CuAg2 (P4/mmm) by vdW-DF-C09 → D(E) averaged from about 0.4 eV below to about 0.4 eV above EF 0.269 states/eV per atom
Zn4Au3PdBa2 (P-4m2) by DFT-PBEsol → D(E) averaged from about 0.4 eV below to about 0.4 eV above EF 0.463 states/eV per atom
Pb4Mg3S7 (R-3m), point defect v_{Mg}^{0} (site 1 of 2), 42-atom supercell, elemental reference states by PET-MAD-S 1.6 (machine-learned potential) → ΔEf 3.90 eV
Ti2ZrN (Cmmm), point defect Sn_{Ti}, sublattice concentration 1/18 by GAM (remark: doubtful: it includes the strain energy of another functional's geometry) → substitutional energy 1.61 eV
InPd4Sr (F-43m), point defect Au_{Pd}, sublattice concentration 1/16 by DFT-HSE06 → substitutional energy -0.08 eV
SrCa2MgAu4 (R-3m) by DFT-PBEsol → formation energy from the elements -0.66 eV/atom
Ba2SeTe (Pmmn), (100) surface, 11.9 Å film by SCAN → electron affinity (EA) 2.31 eV
AlNbTiN (P-6m2), point defect Nb_{Al}^{0} (next to 6 Al and 6 Nb), 32-atom supercell, elemental reference states by DFT (LDA) (remark: doubtful: it includes the strain energy of another functional's geometry) → ΔEf 1.00 eV
Cs3ClBr2 (P-3m1) by PET-MAD-S 1.6+D3(BJ) (machine-learned potential) → formation energy from the elements -2.23 eV/atom
HfSi2C3 (P3m1), B substituting for Si (site 3 of 4), 1 in 16 by DFT-HSE06 → theoretical widest DOS gap near the Fermi level EF 1.258 eV, theoretical energy gap between occupied and unoccupied states 0.000 eV
Ta5VSn2 (P-4m2), In substituting for Sn, 1 in 8 by SevenNet-l3i5 (machine-learned potential) → substitutional energy 0.57 eV
HgP2 (P4_32_12), (001) slab, d_slab = 9.8 Å by HISS → theoretical smallest direct gap 2.301 eV
Sc5Ni4Zn (P4/mmm) by EV93 → theoretical bandgap energy 0.00 eV
MnNaSi2O6 (C2/c), point defect v_{O}^{0} (site 1 of 3), supercell size: 40 atoms by PBEsol+DMFT → largest screened d-shell local moment in the paramagnetic phase 4.701 Bohr magnetons, highest instantaneous on-site magnetic moment of the d electrons 4.735 Bohr magnetons
Pb2SrCs2Se4 (C2/m) by DFT-PBEsol → incompressibility 20 GPa
Na2KSbCl6 (R3), point defect Cl_{i}^{0}, 30-atom supercell, elemental reference states by DFT-r2SCAN (remark: doubtful: it includes the strain energy of another functional's geometry) → ΔEf 0.46 eV